Calculations on Ti2SnSe6 (space group R-3) with r²SCAN+D3(BJ) yield a density of states within about 0.4 eV of the Fermi energy of 0.257 states/eV per atom and an ω_max(Γ) of the simulation cell of 289.9 1/cm.
With r²SCAN+D3(BJ), we obtain for SnZrS3Te (space group P3m1) (remark: without LO-TO splitting) an ω_max(Γ) of 325 1/cm.
Calculations on Sr2SiN2F2 (space group P-3m1) with HSE06 yield a calculated smallest valence-to-conduction band gap at the same k-point of 2.584 eV.
With MACE-MPA-0 (machine-learned potential), we obtain for NiPtSi (space group P3m1) a formation enthalpy of -0.52 eV atom⁻¹.